VRe2O9 (Cmc21); constrained RPA (on r2SCAN's bands without spin); energy cost of moving an electron between two ions divided by the hopping broadening of its orbitals: 3.98; correlation strength U/W of the frontier d bands from constrained RPA: 5.25; constrained-RPA on-site interaction U for the frontier d manifold: 2.9 eV
CuO5Se2 (#15); constrained RPA (on PBEsol's bands without spin); energy cost of moving an electron between two ions divided by the hopping broadening of its orbitals: 2.91; correlation strength U/W of the frontier d bands from constrained RPA: 3.35; constrained-RPA on-site interaction U for the frontier d manifold: 2.9 eV
Br4S9V4 (#129); constrained RPA (on r2SCAN's bands without spin); energy cost of moving an electron between two ions divided by the hopping broadening of its orbitals: 2.38; correlation strength U/W of the frontier d bands from constrained RPA: 2.98; constrained-RPA on-site interaction U for the frontier d manifold: 1.8 eV